We ran phonons alone in PBEsol, with the spins held in order, at 300 K on MnRhBe2 (Fm-3m) and found that its phonon-limited mean free path of electrons at 300 K is 21.3 nm and its phonon-limited resistivity at 300 K is 5.90 μΩ cm.

We ran phonons alone in PBEsol, with the spins held in order, at 300 K on MnPt₅As (P4/mmm) and found that its phonon-limited mean free path of electrons at 300 K is 14.7 nm and its phonon-limited resistivity at 300 K is 11.73 μΩ cm.

When Heusler Cu₂MnIn is calculated with phonons alone in PBEsol, with the spins held in order, at 300 K, the phonon-limited mean free path of electrons at 300 K is 13.4 nm and the phonon-limited resistivity at 300 K is 9.02 μΩ cm.

We ran phonons alone in PBEsol, with the spins held in order, at 300 K on Fe3PtN (Pm-3m) and found that its phonon-limited mean free path of electrons at 300 K is 8.3 nm and its phonon-limited resistivity at 300 K is 23.37 μΩ cm.

When Mn₂BiSb (Pmmn) is calculated with phonons alone in PBEsol, with the spins held in order, at 300 K (remark: relaxed again to an a axis 6% shorter than its try's), the phonon-limited mean free path of electrons at 300 K is 8.1 nm and the phonon-limited resistivity at 300 K is 19.29 μΩ cm.

When Heusler Rh2MnGe (Fm-3m) is calculated with phonons alone in PBEsol, with the spins held in order, at 300 K, the phonon-limited mean free path of electrons at 300 K is 7.9 nm and the phonon-limited resistivity at 300 K is 23.58 μΩ cm.